First-principles data

r2SCAN gives Nd3Sb5O12 (space group I-43m) (remark: signs depend on the cell's orientation) a piezoelectric strain coefficient (d14) of 6.7 pC/N.

r²SCAN+U and HSE06 predicts that RbVO(PO4) (rubidium vanadyl phosphate) (space group P2_12_12_1) (remark: signs depend on the cell's orientation) has a piezoelectric strain coefficient (d14) of 2.9 pC/N, a piezoelectric strain coefficient (d25) of 2.0 pC/N and a piezoelectric strain coefficient (d36) of 3.2 pC/N.

r²SCAN+rVV10 and r²SCAN gives ZnInGaTe3S (space group P1) (remark: signs depend on the cell's orientation) a piezoelectric strain coefficient (d11) of -1.2 pC/N, a piezoelectric strain coefficient (d12) of 0.9 pC/N, a piezoelectric strain coefficient (d13) of 0.2 pC/N, a piezoelectric strain coefficient (d14) of 3.0 pC/N, a piezoelectric strain coefficient (d15) of -0.4 pC/N and a piezoelectric strain coefficient (d16) of 0.5 pC/N.

r2SCAN gives gamma-phosphorus(V) nitride (remark: signs depend on the cell's orientation) a piezoelectric strain coefficient (d15) of 0.8 pC/N, a piezoelectric strain coefficient (d24) of 8.2 pC/N, a piezoelectric strain coefficient (d31) of 0.6 pC/N, a piezoelectric strain coefficient (d32) of 1.4 pC/N and a piezoelectric strain coefficient (d33) of 1.7 pC/N.

r²SCAN+rVV10 and r²SCAN gives AgInTeSe (space group Cc) (remark: signs depend on the cell's orientation) a piezoelectric strain coefficient (d31) of -2.4 pC/N, a piezoelectric strain coefficient (d32) of 2.6 pC/N, a piezoelectric strain coefficient (d33) of 0.0 pC/N and a piezoelectric strain coefficient (d35) of 1.6 pC/N.

r2SCAN gives SrGe4O9 (space group P321) (remark: signs depend on the cell's orientation) a piezoelectric strain coefficient (d11) of 0.0 pC/N and a piezoelectric strain coefficient (d14) of -2.1 pC/N.

r²SCAN+rVV10 and r²SCAN predicts that Mg5Te4S (space group P3m1) (remark: signs depend on the cell's orientation) has a piezoelectric strain coefficient (d15) of 10.5 pC/N, a piezoelectric strain coefficient (d22) of -2.9 pC/N, a piezoelectric strain coefficient (d31) of 4.7 pC/N and a piezoelectric strain coefficient (d33) of -10.3 pC/N.

r²SCAN+U and HSE06 gives NiIn2SnO6 (space group R3) (remark: signs depend on the cell's orientation) a piezoelectric strain coefficient (d11) of 0.0 pC/N, a piezoelectric strain coefficient (d14) of 1.8 pC/N, a piezoelectric strain coefficient (d15) of 0.6 pC/N, a piezoelectric strain coefficient (d22) of 0.8 pC/N, a piezoelectric strain coefficient (d31) of 0.7 pC/N and a piezoelectric strain coefficient (d33) of -4.4 pC/N.

r²SCAN+rVV10 and r²SCAN gives MgAl2TeSe3 (space group P1) (remark: signs depend on the cell's orientation) a piezoelectric strain coefficient (d11) of -1.0 pC/N, a piezoelectric strain coefficient (d12) of 0.7 pC/N, a piezoelectric strain coefficient (d13) of -0.3 pC/N, a piezoelectric strain coefficient (d14) of 4.5 pC/N, a piezoelectric strain coefficient (d15) of -0.8 pC/N and a piezoelectric strain coefficient (d16) of 0.2 pC/N.

r2SCAN predicts that TlP5 (thallium pentaphosphide) (space group Pmc2_1) (remark: signs depend on the cell's orientation) has a piezoelectric strain coefficient (d15) of -1.9 pC/N, a piezoelectric strain coefficient (d24) of 12.5 pC/N, a piezoelectric strain coefficient (d31) of 0.6 pC/N, a piezoelectric strain coefficient (d32) of 6.5 pC/N and a piezoelectric strain coefficient (d33) of -7.2 pC/N.

r2SCAN gives RbGeB3O7 (space group Pna2_1) (remark: signs depend on the cell's orientation) a piezoelectric strain coefficient (d15) of 6.1 pC/N, a piezoelectric strain coefficient (d24) of 3.2 pC/N, a piezoelectric strain coefficient (d31) of 0.1 pC/N, a piezoelectric strain coefficient (d32) of 2.9 pC/N and a piezoelectric strain coefficient (d33) of -1.5 pC/N.

r2SCAN gives La(CO3)F (lanthanum carbonate fluoride) (space group P-62m) (remark: signs depend on the cell's orientation) a piezoelectric strain coefficient (d11) of -11.7 pC/N.